Formula; Space group; System; Method; Remark; Result
polar orthorhombic (Pca21) HfO2 with Sc on 3.12% of the cation sites and V on 3.12% of the cation sites; -; stress-free, one quasi-random Hf30ScVO64 cell, single domain, axis 1 the long one and 3 along the polarization as counted from fluorite; DFT-PBEsol; not checked against measurements; "stiffness tensor element c11 333 GPa; stiffness tensor element c22 377 GPa; stiffness tensor element c33 376 GPa; stiffness tensor element c23 122 GPa; stiffness tensor element c13 100 GPa; stiffness tensor element c12 125 GPa"
O vacancy with added N near the interface of SiO2 on the polar faces of 4H-SiC; -; 0.9 Å into the amorphous SiO2 from interface 1, the Si face (0001) of 4H-SiC against SiO2; DFT (r2SCAN); "one site in one model; not checked against measurements"; "energy required to remove the N atom to a free neutral atom at fixed defect charge 0 5.20 eV; binding energy with respect to free atomic nitrogen (positive when bound) for EF at the valence band edge of 4H-SiC 5.20 eV; E_bind(N) (isolated-atom reference, exothermic positive, EF at midgap of 4H-SiC) 5.80 eV; binding energy relative to an isolated N atom with the Fermi level at the conduction band minimum of 4H-SiC (positive = bound) 7.10 eV"
bare bixbyite In2O3(111); -; "surface O atom (bonded to H and 3 In; 0.1 Å above the adsorbate-free surface's top heavy atom) beside reacted H2O2 (split into HO2 (on In) and H (on O)), coverage 0.56 per nm²"; HSE06 ΔSCF on r2SCAN+rVV10 geometries; other products may be lower; "O 1s binding energy (referenced to the vacuum level of the adsorbate-free surface, calibrated to one measured line) 537.10 eV; O 1s chemical shift referenced to the substrate's own O 1s line 2.20 eV"
reaction AlH(N(CH3)3)* → Al(N(CH3)3)* + H* on Al-terminated Ni2Al3(10-11); -; -; r2SCAN+rVV10//rev-vdW-DF2; the same calculation in rev-vdW-DF2 missed its lab check; ETS − EIS, with the adsorbed reactant as initial state 0.33 eV
Si; -; substitutional Ni (NiSi), charge state -1, 1 unpaired electron, free-carrier scattering neglected, defect concentration 1 × 10²⁰ cm⁻³, T = 300 K, RTA; HSE06 (partly with r2SCAN force constants) + T-matrix and Boltzmann transport; "the same calculation in r2SCAN missed its lab check on dopants that give free carriers; leaves out scattering by the defect's spin or reorientation; rough, as its electronic state depends on the k-points"; "frequency below which phonons contribute 50% of κL 4.6 THz; phonon MFP Λ at κ_cum/κL = 50% 41 nm"
Mo3Si; Pm-3n; Cr3Si-type structure, in tension along [110], other stresses relaxed; DFT (r2SCAN); past the first instability in r2SCAN; "ε_trans along [001] at ε_axial = +20% -3.6 %; ε_trans along [001] at ε_axial = +22.5% -4.0 %; ε_trans along [001] at ε_axial = +25% -4.5 %; ε_trans along [001] at ε_axial = +27.5% -4.9 %; ε_trans along [001] at ε_axial = +30% -5.2 %; ε_trans along [001] at ε_axial = +32.5% -5.6 %"
GaN; -; complex formed by a Mn dopant on a Ga site and a H interstitial defect (Mn_Ga–H_i), spin-polarized, total moment 4 μB at charge state +1 and 5 μB at charge state 0; hybrid DFT (HSE06); such barriers missed their lab check, and real ones can be far lower; "classical barrier for electron capture at charge state +1 (configuration-coordinate diagram) 0.64 eV; Marcus barrier for electron capture in charge state +1 0.67 eV; Eb (Marcus), hole capture, q = 0 0.05 eV"
the reaction SiH2I2* → SiHI2* + H* on Si-terminated tetragonal MoSi2(112) precovered with 6.5 Br per nm²; -; 1.24 nm² cell; rev-vdW-DF2; "not checked against measurements; the surface itself rearranges; the layer rearranges into a higher form than its reference, and a lower one may exist; the layer has a lower arrangement that the search missed"; surface reaction energy ΔE, each adsorbate in its own cell 0.08 eV
cubic diamond (C); -; substitutional Se (SeC), spin-polarized, total moment 0 μB at charge state +2 and 1 μB at charge state +1; DD-r2SCAN; -; "transition level ε(2+/1+) measured from the VBM 3.02 eV; transition level ε(2+/1+) measured down from the CBM 2.56 eV"
AlN; -; complex formed by a Zr dopant on an Al site and a missing N atom (ZrAl–VN), charge 0, spin 1, about Cs symmetry, nucleus: N with 4 Al at 1.90 to 1.94 Å and 1 Zr at 2.86 Å, 2.86 Å from the atom with the most spin; r2SCAN on HSE06 geometries; -; "e²Qq/h (¹⁴N) 0.68 MHz; site spin magnetisation (Voronoi-cell integration) 0.057 electrons"
monoclinic ZrO2; P21/c; C on O's site next to Hf on Zr's site, charge +1, spin 1/2, on the O site with 3 Zr at a mean 2.09 Å, about C1 symmetry, nucleus: O with 2 Zr at 2.06 to 2.11 Å and 1 Hf at 2.08 Å, 2.77 Å from the atom with the most spin; hybrid DFT (HSE06); -; PAW-sphere p spin population of the atom 0.018 electrons
thermal-mode ALD W on W(110) (precursor: WCl5, co-reactant: SiH4); -; doses: 10 Pa for 2 s then 100 Pa for 10 s, with 5 s purges; a mean-field microkinetic model on r2SCAN+rVV10//rev-vdW-DF2 (worse than guessing on published processes); "this model missed its lab check; some by-products' volatility is assumed; no growth of W; that may be false, as this functional puts deposition too far uphill"; "net growth per cycle of tungsten at a deposition temperature of 200 °C 0.00 atoms/nm²; net growth per cycle of tungsten at a deposition temperature of 300 °C 0.0076 atoms/nm²"
NiAl; Pm-3m; random distribution of Nb on the Al sublattice, 6.1 per 100 lattice sites, i.e. 12% of the Al sublattice, ferromagnetic initialization; DFT-PBEsol; -; "typical spacing from one niobium atom to the closest other niobium atom 3.60 Å; typical separation of Nb from its nearest Al neighbour 2.87 Å; typical separation of Nb from its nearest Ni neighbour 2.53 Å; typical spacing from one aluminum atom to the closest other aluminum atom 2.84 Å; typical separation of Al from its nearest Ni neighbour 2.47 Å; typical spacing from one nickel atom to the closest other nickel atom 2.82 Å"
Zn single atom + V_Te(top) + V_Te(bottom), same column, in free-standing 1H-MoTe2 monolayer; -; -; rev-vdW-DF2 on r2SCAN+rVV10 geometries; "not checked against measurements; the path didn't fully converge; may not be converged; assumes that the spin changes freely; leaving the opening costs more; at its deepest site the atom has taken the place of one Mo, which it pushed off"; through-sheet diffusion barrier from the deepest site 0.72 eV
aqueous conversion of [Hg(C6H5N3)(H2O)5]²⁺ (octahedral, singlet, ligand bound by 1 ring N, protonated at ring N) to [Hg(C6H5N3)(H2O)4]²⁺ (square pyramidal, singlet, ligand bound by 1 ring N, protonated at ring N); -; "balanced by liquid water; ligand, in any protonation state: benzotriazole"; ωB97M-V/SMD//B3LYP-D4 with 12 explicit outer waters and a learned potential's vibrations; "not checked against measurements; unsure by about 10 kJ/mol"; standard ΔG at 25 °C 1.0 kJ/mol
decomposition of surface-bound SiH2Cl2 to surface-bound SiHCl2 and H on Si-terminated PtSi(011) (b < a < c) bearing an F precoverage of 5.1 per nm²; -; cell cross-section 1.58 nm^2; rev-vdW-DF2; "this method missed its lab check on clean surfaces' barriers; any barrier to entering the layer is left out"; saddle-point energy with respect to the gaseous reactant 0.14 eV
amorphous InGaZnO_x (In/Ga/Zn molar ratio 1/1/2); -; "O atom (bonded to 1 Ga and 2 Zn; 3.52 Å from the defect) at an O vacancy (charge 0; the missing O was bonded to 1 In, 1 Ga and 2 Zn; nearest metals Ga at 1.6 Å, In at 1.6 Å, Zn at 2.7 Å, Zn at 2.9 Å and Ga at 3.1 Å)"; LAK on r2SCAN geometries; "such values missed their lab check; a learned potential made the glass"; ¹⁷O C_Q 3.87 MHz
H2O2* → OOH* + H* on Ir(111) already carrying 7.8 × 10¹⁴ CO/cm²; -; cell cross-section 1.03 nm^2; harmonic transition-state theory on rev-vdW-DF2; "this method missed its lab check on clean surfaces' barriers; the layer rearranges into a higher form than its reference, and a lower one may exist"; "200 °C forward rate constant, log10(k/s⁻¹) 9.1; 300 °C forward rate constant, log10(k/s⁻¹) 9.8; 400 °C forward rate constant, log10(k/s⁻¹) 10.3"
the aqueous cleavage of the Si-Ge bond of SiH(GeH3)F-GeH3 (a cluster model of SiGe) by HF; -; 3 further explicit waters, etchant at 1 mol/L, associative path; LC-ωPBE-D3(BJ)/SMD//B3LYP-D4; "this method missed its lab check; the change with temperature is unreliable; ωB97M-V's barriers for Ge and SiGe are far above those from measured etch rates"; common logarithm of the transition-state theory (TST) rate per bond per second in 1 molar etchant at 80 °C -1.7
gaseous AsH3; -; name: arsine; binary-encounter-Bethe (BEB) theory on G0W0 levels//ωB97X-D3(BJ); this method missed its lab check; peak total electron-impact ionisation cross-section 5.48 Å²
first intermediate in the aqueous cleavage of the Si-Si bond of SiF3-SiH2F (a cluster model of silicon) by HF2⁻; -; "3 further explicit waters, etchant at 1 mol/L, associative path; at this point: adduct"; ωB97M-V/SMD//B3LYP-D4; -; "Si-Si WBO (bond to leaving group) 0.86; IAO partial charge of the central Si 1.64 e; q_IAO(leaving Si) 0.78 e; Si-O Wiberg bond order (new bond) 0.69"
carbon in place of oxygen plus added hydrogen close to where amorphous Al2O3 meets the (001) surface of bixbyite-phase In2O3; -; distance to interface 1: 2.5 Å, bixbyite In2O3 side; hybrid DFT (HSE06); one site in one model; net spin magnetic moment in charge state -1 0.00 μ_B
Fe-atom interstitial in amorphous SiCN:H film material with hydrogen concentration of 39 at.%; -; in charge state 0, mean value across supercells; DFT (r2SCAN); "the glass is a bond-switching model; charge or spin leaves the guest in some cells; an electronic state is unsure"; "Bader net charge qB of Fe at the top of the migration barrier 0.68 e; N↑ − N↓ at the saddle point of migration 3.5 μ_B; minimum Fe–neighbour separation at the saddle point of the migration path 1.79 Å; glass strain energy at the top of the migration barrier 2.59 eV"
beta-ZrF4 (-111); -; ligand transfer F* + Al(C2H5)3 → C2H5* + AlF(C2H5)2, which hands C2H5 to a top Zr atom (originally bonded to 6 F), 1.80 nm^2 surface supercell; r2SCAN+rVV10; not checked against measurements; "energy of the lowest-energy bound state located relative to the separated reactants -1.73 eV; ΔE_rxn from the most strongly bound state found to the separated products 1.83 eV"